Compound  Method  Remark  Result
AlGaO3/GaN interface  r2SCAN with hybrid band edges  a learned potential made the glass  VBO (GaN relative to AlGaO3) 1.45 eV
TiO2(101) (P4_2/mnm) covered by orthorhombic BaPdS2(010)  r2SCAN+rVV10  -  work of interfacial separation 0.582 J/m2; smallest cross-interface atomic separation 2.63 Å; interface dipole Δ -1.32 eV
tetragonal Ba2SnO4(001) covered by tetragonal TiAl3(001)  r2SCAN+rVV10  this method failed a lab check: work of separation  work of interfacial separation 0.974 J/m2
In0.1875Al0.125Ga0.6875As/Al0.625Ga0.375As0.8125Sb0.1875 interface, pseudomorphic on GaAs(001)  HSE06+SOC  -  CBO (Al0.625Ga0.375As0.8125Sb0.1875 relative to In0.1875Al0.125Ga0.6875As) 0.275 eV; VBO (In0.1875Al0.125Ga0.6875As relative to Al0.625Ga0.375As0.8125Sb0.1875) 0.0374 eV; computed band gap of In0.1875Al0.125Ga0.6875As 1.23 eV; computed band gap of Al0.625Ga0.375As0.8125Sb0.1875 1.54 eV